First-principles data

Formula	Symmetry	Functional	Result
hafnium zirconium indium carbide HfZr2InC	P4/mmm	r2SCAN	perceptual lightness L* 75; a* value 1; color parameter b* -11; C* (CIELAB color) 11
silver bismuth uranium sulfide AgBi2US6	R3	r2SCAN+rVV10	volume per atom 25.2 Å3/atom
Fe-Ni-Pt compound Fe3NiPt4	Pmma	r2SCAN	size of the spin moment per iron atom with spin-orbit interaction included 3.31 Bohr magnetons; size of the spin moment per nickel atom with spin-orbit interaction included 0.91 Bohr magnetons; size of the spin moment per platinum atom with spin-orbit interaction included 0.41 Bohr magnetons; total spin magnetic moment with spin-orbit coupling 12.00 μB per formula unit
gadolinium rhenium bromide Gd4ReBr4	P4/ncc	r2SCAN+rVV10	volume per atom 29.3 Å3/atom